Simulation summary

[PBEsol] Gd-doped monoclinic ZrO2 (P21/c) with Gd on 12.5% of cation sites and charge-compensating vacancies on 3.12% of O sites, fully relaxed, single Zr28Gd4O62 SQS (remark: not checked against measurements): shortest pseudocubic lattice parameter = 5.180 angstrom, intermediate pseudocubic lattice constant = 5.234 angstrom, longest cell edge in the pseudocubic setting = 5.330 angstrom
[PBEsol] Dy-doped, O-deficient tetragonal ZrO2 (P42/nmc) with Dy on 12.5% of cation sites and compensating vacancies on 3.12% of O sites, fully relaxed, single Zr28Dy4O62 SQS (remark: not checked against measurements): shortest pseudocubic lattice parameter = 5.115 angstrom, intermediate pseudocubic lattice constant = 5.116 angstrom, longest cell edge in the pseudocubic setting = 5.143 angstrom
[r2SCAN+rVV10] Ca-doped monoclinic HfO2 (P21/c) with Ca on 3.12% of cation sites and charge-compensating vacancies on 1.56% of O sites, Hf31CaO63 SQS supercell, one configuration, matched to the polar phase's (001) plane at 0% biaxial strain, own lowest-energy orientation (remark: not checked against measurements): shortest pseudocubic lattice parameter = 5.021 angstrom, intermediate pseudocubic lattice constant = 5.235 angstrom, longest cell edge in the pseudocubic setting = 5.260 angstrom
[r2SCAN+rVV10] vacancy-compensated Sr-doped Pca2₁ HfO2, Sr on 3.12% of cation sites and vacancies on 1.56% of O sites, Hf31SrO63 SQS supercell, one configuration, matched to the polar phase's (111) plane at -3% biaxial strain, own lowest-energy orientation (remark: not checked against measurements): shortest pseudocubic lattice parameter = 4.982 angstrom, intermediate pseudocubic lattice constant = 5.003 angstrom, longest cell edge in the pseudocubic setting = 5.177 angstrom
[r2SCAN+rVV10] Sb-doped, O-deficient tetragonal Hf0.5Zr0.5O2 (P42/nmc) with Sb on 12.5% of cation sites and compensating vacancies on 3.12% of O sites, fully relaxed, single Hf14Zr14Sb4O62 SQS (remark: not checked against measurements; the tetragonal cell is distorted, and is tetragonal only on average): shortest pseudocubic lattice parameter = 5.080 angstrom, intermediate pseudocubic lattice constant = 5.117 angstrom, longest cell edge in the pseudocubic setting = 5.235 angstrom
[LDA] La-doped, O-deficient tetragonal Hf0.5Zr0.5O2 (P42/nmc) with La on 6.25% of cation sites and compensating vacancies on 1.56% of O sites, fully relaxed, single Hf15Zr15La2O63 SQS (remark: not checked against measurements; the tetragonal cell is distorted, and is tetragonal only on average): shortest pseudocubic lattice parameter = 5.065 angstrom, intermediate pseudocubic lattice constant = 5.069 angstrom, longest cell edge in the pseudocubic setting = 5.126 angstrom
[LDA] Ge:ZrO2, tetragonal P42/nmc, 12.5% cation-site substitution, dopants ordered into adjacent cation planes in turn perpendicular to the polar-phase b axis, fully relaxed Zr28Ge4O64 supercell (remark: not checked against measurements): shortest pseudocubic lattice parameter = 4.978 angstrom, intermediate pseudocubic lattice constant = 5.061 angstrom, longest cell edge in the pseudocubic setting = 5.064 angstrom
[r2SCAN] polar o-phase of HfO2 (Pca2₁), pinned to the (101) surface mesh of the polar phase at -3% biaxial strain, own lowest-energy film orientation (remark: not checked against measurements): shortest pseudocubic lattice parameter = 4.879 angstrom, intermediate pseudocubic lattice constant = 5.054 angstrom, longest cell edge in the pseudocubic setting = 5.246 angstrom
[PBEsol] La-doped, O-deficient tetragonal Hf0.5Zr0.5O2 (P42/nmc) with La on 6.25% of cation sites and compensating vacancies on 1.56% of O sites, Hf15Zr15La2O63 SQS supercell, one configuration, matched to the polar phase's (111) plane at +3% biaxial strain, own lowest-energy orientation (remark: not checked against measurements; the tetragonal cell is distorted, and is tetragonal only on average): shortest pseudocubic lattice parameter = 5.167 angstrom, intermediate pseudocubic lattice constant = 5.176 angstrom, longest cell edge in the pseudocubic setting = 5.219 angstrom
[LDA] tetragonal (P42/nmc) Hf0.5Zr0.5O2 with Lu on 12.5% of the cation sites and compensating vacancies on 3.12% of the O sites, stress-free, one quasi-random Hf14Zr14Lu4O62 cell (remark: not checked against measurements): shortest pseudocubic lattice parameter = 5.045 angstrom, intermediate pseudocubic lattice constant = 5.058 angstrom, longest cell edge in the pseudocubic setting = 5.062 angstrom
[LDA] antipolar Pbca phase of ZrO2 with 6.25% Ce substitution on the cation sublattice, fully relaxed, single Zr30Ce2O64 SQS: shortest pseudocubic lattice parameter = 5.017 angstrom, intermediate pseudocubic lattice constant = 5.057 angstrom, longest cell edge in the pseudocubic setting = 5.226 angstrom
[r2SCAN+rVV10] monoclinic (P21/c) ZrO2 with Y on 6.25% of the cation sites, Ga on 6.25% of the cation sites and compensating vacancies on 3.12% of the O sites, stress-free, one quasi-random Zr28Y2Ga2O62 cell (remark: not checked against measurements): shortest pseudocubic lattice parameter = 5.158 angstrom, intermediate pseudocubic lattice constant = 5.212 angstrom, longest cell edge in the pseudocubic setting = 5.286 angstrom